Simulation summary

1. cubic Hg3 Zr1 [Pm-3m, No. 221], r²SCAN geometry: r2SCAN + Boltzmann transport with a constant mean free path (remark: this method missed its lab check; the lattice has imaginary phonons at 295 K in one or more functionals; the mean Hall coefficient's sign depends on the scattering that is assumed) low-field ordinary Hall constant at 295 K (positive if hole-like) 2.04 ×10⁻¹⁰ m³/C
2. GaN constrained to the flat-layered hexagonal structure with Sc (33.3% of total cations) progressively filling consecutive cation layers stacked along [0001], supercell of Ga32Sc16N48, σ_ij = 0 for all components: r2SCAN+rVV10 average Bader charge of Sc 1.89 e, average Bader charge of Ga 1.68 e, average Bader charge of N -1.75 e
3. gas-phase reaction Al(acac)3 + H2O → Al(OH)(acac)2 + Hacac, acac: acetylacetonato: ωB97M-V transition-state imaginary wavenumber (magnitude) 879 cm⁻¹, breaking O-H bond length in the transition state 1.306 Å, breaking Al-O bond length in the transition state 2.285 Å, interatomic distance between oxygen and hydrogen in the transition state, for the bond that forms 1.147 Å, interatomic distance between aluminum and oxygen in the transition state, for the bond that forms 1.834 Å
4. gaseous CoCl2(py)⁺, quintet, cation of: dichloro(pyridine)cobalt: ωB97X-D3(BJ) Co–Cl interatomic distance (central atom to ligand) 2.050 Å, Co–N distance 1.967 Å, ∠Cl–Co–Cl 124 °, chlorine–cobalt–nitrogen angle 118 °
5. gaseous CF4⁺, doublet, in loosely held pieces, cation of: carbon tetrafluoride: ωB97X-D3(BJ) minimum C-F distance 1.236 Å
6. the reaction SiClI2* → SiI2* + Cl* on Si-terminated CoSi2(111): harmonic transition-state theory on rev-vdW-DF2 (remark: this method missed its lab check on barriers) log10 of the forward rate constant in s⁻¹ at 200 °C 9.5, log10 of the forward rate constant in s⁻¹ at 300 °C 10.1, log10 of the forward rate constant in s⁻¹ at 400 °C 10.4, log10(k_rev/s⁻¹) at 300 °C, per site at unit coverages 10.0
7. the aqueous conversion of [Hf(H3SiO4)(OH)(H2O)5]²⁺ (distorted pentagonal bipyramidal, singlet, ligand bound by 1 O, protonated at O ×3) to [Hf(H3SiO4)(OH)(H2O)4]²⁺ (octahedral, singlet, ligand bound by 1 O, protonated at O ×3), balanced by liquid water; ligand, in any protonation state: silicate: r2SCAN-D4/SMD//B3LYP-D4 with no outer waters (remark: not checked against measurements) standard Gibbs energy change (ΔG°, 25 °C) 7.8 kJ mol⁻¹
8. Zr–Au pair (neutral atoms, isolated), lowest electronic state found, classical scattering, repulsive part of the potential, Au projectile on a stationary Zr target, lab-frame energy: scalar-relativistic r2SCAN (remark: not checked against measurements) nuclear stopping power per unit atomic number density at 316 eV 703 eV Å², nuclear stopping power per unit atomic number density at 948 eV 1390 eV Å², nuclear stopping power per unit atomic number density at 3159 eV 2730 eV Å², nuclear stopping power per unit atomic number density at 9477 eV 4540 eV Å²
9. a-HfO2 slab with 6.7 surface OH per nm², reaction O-H* + BuCCH → O-(BuCCH·H)* (BuCCH = 1-hexyne), cell footprint 1.19 nm²: ωB97M-V//r2SCAN+rVV10 (remark: not checked against measurements; one patch of a glass that a learned potential made) reaction energy before product desorption, relative to the separated reactants, with the surface annealed -2.03 eV
10. V_O+NH near the interface of amorphous HfO2 on amorphous In2O3, a-In2O3 side of interface 1, d = 0.6 Å: HSE06 (remark: one site in one model) net spin magnetic moment in charge state 0 0.00 Bohr magnetons
11. C2H5 adlayer on the Ni(111) surface, 0.85 nm² of surface per periodic cell: rev-vdW-DF2 (remark: not checked against measurements; a forced packing, past saturation) average formation energy per adsorbate at a coverage of 9.4 nm⁻², relative to gas-phase CH4 and H2 1.96 eV, average formation energy per adsorbate at a coverage of 10.6 nm⁻², relative to gas-phase CH4 and H2 2.28 eV
12. 2H-WS2 [P6_3/mmc, No. 194], W-site Ni (Ni(W)): r2SCAN+rVV10 Q_Bader(Ni), q = -1 0.56 e
13. Ge dangling bond bonded to two Si atoms and one Ge atom near the interface between SiO2 and fully relaxed Si0.25Ge0.75(001), 0.9 Å into the Si0.25Ge0.75 from interface 1, total charge +1, reaction: Ge-H + H on an anion → bare Ge + H2: HSE06 + transition-state theory with a kT/h prefactor (remark: one path at one site in one model; the reactants have a lower arrangement; this method missed its lab check) log10 of the ZPE-corrected forward rate constant in s⁻¹ at 125 °C 10.5, log10 of the ZPE-corrected forward rate constant in s⁻¹ at 400 °C 11.7
14. the gas-phase reaction As(SiMe3)Cl2 → AsCl2 + SiMe3: a collision-limit estimate on r2SCAN-D4//PBE0-D3(BJ) (remark: not checked against measurements) maximum possible log10 k∞ at 200 °C, k∞ in s⁻¹ -8.0, maximum possible log10 k∞ at 300 °C, k∞ in s⁻¹ -3.3, maximum possible log10 k∞ at 400 °C, k∞ in s⁻¹ 0.0
15. Si(100)-(2×1), with one H on each dimer atom, etch step (*Si)2(*SiH)Si(OH) + H2O(g) + NH3(g) → (*Si)(*SiH)Si(OH)2 + *SiH + NH3(g) (H2O breaking the Si-Si back bond, with NH3 as the proton's relay), 1.18 nm² cell: r2SCAN+rVV10 Δμ_⊥ per cell (outward positive, post-step minus pre-step surface, any gas product gone) -0.05 e Å
16. amorphous In-Zn oxide (In:Zn = 1:5), O atom (bonded to 2 In and 1 Zn; 2.86 Å from the defect) at an O vacancy holding two H (charge 0; as two H on metals; the missing O was bonded to 3 In; nearest metals In at 2.0 Å, In at 2.3 Å, In at 2.8 Å, Zn at 3.5 Å and Zn at 3.6 Å): r²SCAN (remark: such values missed their lab check; a learned potential made the glass) nuclear quadrupole coupling constant C_Q of ¹⁷O 5.31 MHz, EFG tensor asymmetry 0.41
17. gaseous RhCp(CO)(PMe3), name: carbonyl(cyclopentadienyl)(trimethylphosphine)rhodium: r2SCAN-D4//ωB97X-D3(BJ) (remark: not checked against measurements; the ion is at best metastable) vertical electron detachment energy of the anion 0.76 eV
18. amorphous In-Zn mixed oxide with a molar In-to-Zn ratio of 1:3, O atom (bonded to 2 In and 2 Zn; 3.58 Å from the defect) at an O vacancy (charge 0; the missing O was bonded to 1 In and 3 Zn; nearest metals Zn at 1.7 Å, In at 1.9 Å, Zn at 1.9 Å, Zn at 2.2 Å and Zn at 3.0 Å): HSE06 on r2SCAN geometries (remark: such values missed their lab check; a learned potential made the glass; it may ionize in a larger cell; the sign means little, as η is near 1) nuclear quadrupole coupling constant C_Q of ¹⁷O 3.90 MHz
19. Al(Me-amd)(C2H5)* → Al(C2H5)* + Me-amd* on Al/Ni-terminated NiAl(110), Me-amd: N,N'-dimethylacetamidinate: r2SCAN+rVV10//rev-vdW-DF2 (remark: the same calculation in rev-vdW-DF2 missed its lab check; DFT didn't follow the whole path) forward activation barrier from the adsorbed reactant 0.51 eV
20. bare TiN(100), reaction RuCp2 → C10H9Ru* + H* (by C-H scission, on the surface's metal atoms; RuCp2 = bis(cyclopentadienyl)ruthenium) at a full inhibitor layer of 3-hexyne (bound by hexyne → C6H9* + ½ H2; 2.8 per nm²), 1.78 nm² cell, gas at 10 Pa: transition-state theory on rev-vdW-DF2//r2SCAN+rVV10 (remark: not checked against measurements; a higher saddle may lie on the way; an unconfirmed saddle; its electronic state is in doubt; with estimated vibrations) Arrhenius parameter E_a for the rate constant from the adsorbed state at 250 °C 2.83 eV, log10 of the first-order rate constant for reaction of the adsorbed species, in s⁻¹, at 250 °C -14.5
21. SiF3CH3* on Si-terminated NiSi2(111): optB88-vdW//rev-vdW-DF2 (remark: the same calculation in rev-vdW-DF2 missed its lab check) surface binding energy of the adsorbate, E_b (negative if bound) -0.36 eV, formation energy relative to CH4(g), SiH4(g), HF(g) and H2(g) -4.38 eV
22. gas-phase ligand exchange between Pt(CH3)2(CO)2 and AlCl3 to form Pt(CH3)Cl(CO)2 and Al(CH3)Cl2: ωB97M-V//ωB97X-D3(BJ) (remark: not checked against measurements) heat of reaction ΔH at 298 K 36.5 kJ mol⁻¹, reaction Gibbs energy Δ_rG at 100 °C and 1 bar 30.5 kJ mol⁻¹, reaction Gibbs energy Δ_rG at 200 °C and 1 bar 29.1 kJ mol⁻¹, reaction Gibbs energy Δ_rG at 300 °C and 1 bar 27.7 kJ mol⁻¹, reaction Gibbs energy Δ_rG at 400 °C and 1 bar 26.4 kJ mol⁻¹
23. β-Si3N4(0001) with 6.0 NH2/nm² and 6.0 NH/nm², band of the N-H stretch of hydrogen-bonded NH2 bonded to two Si (the lower in wavenumber of 2 such; one mode per cell) at the reacting site before the step N-MoF5* + N2H4 → N-MoF4(NHNH2)* + HF (earlier: MoF6 binds at N-H and loses F as HF; one surface proton had also moved), cell covering 1.5 square nanometres: r2SCAN+rVV10 (remark: not checked against measurements) out-of-plane IR intensity per cell 5.6 km/mol
24. unpassivated, adsorbate-free Si(001) surface, 2×1, reaction Si2H6(g) → Si2H5* + H* (dissociative adsorption) at the two atoms of one dimer (bare Ge and bare Ge), cell cross-section 2.36 nm² parallel to the surface: transition-state theory on rev-vdW-DF2//r2SCAN+rVV10 (remark: r2SCAN+rVV10 missed its lab check on barriers) common logarithm of the barrier-crossing frequency per free site, in s⁻¹, from the gas at 1 Torr and 400 °C 0.9, common logarithm of the barrier-crossing frequency per free site, in s⁻¹, from the gas at 1 Torr and 600 °C 1.1, common logarithm of the barrier-crossing frequency per free site, in s⁻¹, from the gas at 1 Torr and 800 °C 1.3, common logarithm of the barrier-crossing frequency per free site, in s⁻¹, from the gas at 1 Torr and 1000 °C 1.5, lg(k/s⁻¹), adsorbed state → TS, at 400 °C 7.6, lg(k/s⁻¹), adsorbed state → TS, at 600 °C 8.6
25. reaction Rh(acac)(CO)2* + O* → Rh(acac)(CO)* + CO2* on Rh(111), acac: acetylacetonate: rev-vdW-DF2 (remark: the saddle is only one stage's, and another may be higher; DFT didn't follow the whole path) Rh-C bond length in the transition state (breaking bond) 1.98 Å, C-O separation at the saddle point for the nascent bond 1.66 Å, magnitude of the TS imaginary frequency with the slab atoms held fixed 361 cm⁻¹, net adsorbate charge at the transition state from Bader analysis -0.94 e, ZPE correction to E_a,fwd -0.02 eV
26. a shorted capacitor of polar (Pca21) HfO2 (111) between N-ended MoN(0001) electrodes, 6 cation planes thick, NiAs-type MoN strained to fit the film, abrupt single-domain model, polarization counted from cubic fluorite: r2SCAN+rVV10 (remark: not checked against measurements) mean cation–anion relative polar displacement along the plane normal in the bulk 0.17 Å
27. 4H-SiC, Si-site Fe (Fe(Si)), 4H polytype, Si(h) site, q = 0: r²SCAN smallest eigenvalue of the on-site force-constant matrix of Fe 23.0 eV/Å², on-site force constant of Fe along the intermediate principal axis 23.0 eV/Å², on-site IFC of Fe (stiffest axis) 23.3 eV/Å²
28. antipolar HfO2 (orthorhombic, Pbca, No. 61) with cation-site occupancies of 12.5% Y and 6.25% Ge and a compensating O-site vacancy fraction of 3.12%, cell and ions relaxed to zero stress, single Hf26Y4Ge2O62 SQS cell: r²SCAN (remark: not checked against measurements) smallest pseudocubic lattice constant 5.067 Å, intermediate pseudocubic lattice constant 5.099 Å, longest pseudocubic lattice parameter 5.228 Å
29. an isolated pair of neutral Ni and Se atoms, lowest electronic state found, spin-unrestricted: scalar-relativistic r2SCAN net number of unpaired spins at a separation of 0.25 Å 0.00, net number of unpaired spins at a separation of 0.3 Å 0.00, net number of unpaired spins at a separation of 0.35 Å 2, net number of unpaired spins at a separation of 0.4 Å 2, net number of unpaired spins at a separation of 0.45 Å 4, net number of unpaired spins at a separation of 0.5 Å 0.00
30. InGaZnO4 in the amorphous state, O atom (bonded to 2 In and 1 Ga; 3.06 Å from the defect) at interstitial H (charge -1; as a hydroxyl; nearest metals Zn at 2.4 Å, Zn at 2.6 Å, In at 2.8 Å, In at 2.8 Å and In at 2.9 Å): r²SCAN (remark: such values missed their lab check; a learned potential made the glass; it may ionize in a larger cell; metals trap two of the electrons, and in HSE06 such forms are almost never as stable as charge +1) nuclear quadrupole coupling constant C_Q of ¹⁷O 4.96 MHz, EFG tensor asymmetry 0.51
31. the reaction N(CH3)2* → CH3NCH2* + H* on Ru/Si-terminated CsCl-type RuSi(110): RPBE//rev-vdW-DF2 (remark: not checked against measurements) reaction energy at infinite separation of the adsorbed species 0.30 eV
32. diamond-cubic Ge [Fd-3m, No. 227], interstitial B (B(i)), charge state +1: r²SCAN smallest eigenvalue of the on-site force-constant matrix of B 4.5 eV/Å², on-site force constant of B along the intermediate principal axis 4.5 eV/Å², on-site IFC of B (stiffest axis) 14.6 eV/Å²